DFT results

compound	space group	system	theory	remark	energy of substitution [eV]
tetragonal V2ZnO4	-	Mn replacing vanadium, 1 in 8	PBEsol	-	1.75
InGa5Sb6 (indium gallium antimonide)	P1	Zn replacing In, 1 in 4	PET-OMat-S (machine-learned potential)	-	0.01
ZrNbRuC (zirconium niobium ruthenium carbide)	P-6m2	Ta replacing Nb, 1 in 8	PBEsol	-	-0.18
Sn3Nb2S6Se4	P1	Ta replacing Sn (next to 4 S and 2 Se), 1 in 6	SevenNet-l3i5+D3(BJ) (machine-learned potential)	-	-1.74
Sc3Pd2 intermetallic	R-3	W replacing Sc (10-fold site), 1 in 18	PET-OMat-S (machine-learned potential)	-	2.54
Mg4STe3	Pmn21	Sb substituting for S, 1 in 4	r²SCAN+D3(BJ)	doubtful: it includes the strain energy of another functional's geometry	3.93
Ru2Si (ruthenium silicide)	Pnma	Fe replacing Si, 1 in 8	PET-OMat-S (machine-learned potential)	-	1.54
A15 AuV3	Pm-3n	Ge replacing Au, 1 in 8	PBEsol	-	-1.54
Mo2Ga2C	P63/mmc	Zn substituting for Mo, 1 in 16	PBEsol	doubtful	1.66
SnSb2Te4	R-3m	Mn replacing Sn, 1 in 4	MACE-MPA-0 (machine-learned potential)	doubtful: it includes the strain energy of another functional's geometry	0.45
Sr2Hf3S8 (strontium hafnium sulfide)	C2/m	Br replacing S (site 1 of 3), 1 in 16	HSE06	-	1.19
Ba2LaRuO6 (barium lanthanum ruthenium oxide)	R-3	Se replacing Ru, 1 in 4	r²SCAN+rVV10	not the ground state	1.89
La2VIr4Si3 (lanthanum vanadium iridium silicide)	P-4m2	Ge replacing Si (5-fold site), 1 in 9	PBEsol	doubtful: it relaxed to a cell whose proportions differ from the given one's by over 8%	0.69
Al5Ga3P5As3	Cm	Cd replacing Ga (site 3 of 3), 1 in 6	LDA	-	1.43
hexagonal WS2	-	Lu replacing W, 1 in 8	optB88-vdW	-	0.62
Cs5AuAs2 (cesium gold arsenide)	R-3m	Ni replacing Au, 1 in 4	PET-OMat-S (machine-learned potential)	-	1.45